DFT results

We ran r²SCAN on the (11-26) face of NbW9 (R-3m, #166) and found that its specific surface energy is 3.89 J m-2.